Q: What does PBEsol give for the (010) surface of RbVCl6 (space group C2/m) (17.2 Å film)?
A: The electron affinity (EA) is 6.34 eV.

Q: What does r2SCAN give for a Sr2FeReO6(1 0 0) slab (space group I4/m) (slab thickness = 8.3 Å) (remark: doubtful)?
A: The electron affinity (EA) is 3.89 eV.

Task: estimate the PBEsol result for bromine at the iodine position (Br_I) in a sheet of AcPtI (5.56% Br doping).
Answer: electron affinity (EA) 4.00 eV

Q: What does HSE06 give for a Cs3Rb2I5(1 0 0) slab (space group C2/m) (slab thickness = 7.6 Å)?
A: The electron affinity (EA) is 1.76 eV.

Q: What does PBEsol give for a (100) film of Mg3Hf2TiN6 (about 13 Å thick (on the ordered crystal's own axes), with Ca for the outermost Mg)?
A: The electron affinity (EA) is 2.08 eV.

Q: What does HSE06 give for an YAlCO(11-20) slab (space group P6_3mc) (slab thickness = 3.4 Å)?
A: The electron affinity (EA) is 1.75 eV.

Task: estimate the LDA result for an InAl2NAs2(11-20) slab (space group P3m1) (slab thickness = 5.8 Å).
Answer: electron affinity (EA) 4.77 eV

Q: What does HSE06 give for a K2S3(1 0 0) slab (space group Cmc2_1) (slab thickness = 14.3 Å)?
A: The electron affinity (EA) is 2.78 eV.

Task: estimate the HSE06 result for a SrSnF6(0 0 1) slab (space group Fm-3m) (slab thickness = 8.7 Å).
Answer: electron affinity (EA) 3.18 eV

Task: estimate the LDA result for a two-dimensional crystal of Mg2SeI2 (space group R-3m) (3L).
Answer: electron affinity (EA) 3.84 eV

Q: What does EV93 give for a two-dimensional crystal of Hf3Zr2S4Se6 (space group Cm) (1L)?
A: The electron affinity (EA) is 4.61 eV.

Q: What does r2SCAN+D3(BJ)-ATM give for a two-dimensional crystal of Hf3Zr2Se10?
A: The electron affinity (EA) is 5.05 eV.